DFT results

Formula & System & Method & Remark & Quadrupole coupling C_Q of ²H [MHz] & Field-gradient asymmetry η \\
\hline
amorphous Ga-Zn oxide (Ga:Zn = 1:1) & H atom (neighbours Ga at 1.66 Å (which has 3 O), Zn at 1.73 Å (3 O); nearest O at 2.83 and 2.86 Å) at an O vacancy holding two H (charge +2; as one H on metal and a hydroxyl; the missing O was bonded to 2 Ga and 1 Zn; nearest metals Zn at 1.7 Å, Ga at 1.8 Å, Ga at 3.0 Å, Ga at 3.1 Å and Ga at 3.6 Å) & HSE06 on r2SCAN geometries & such values missed their lab check, which had only other elements; a learned potential made the glass; includes a lasting rearrangement of the glass & 0.068 & 0.43 \\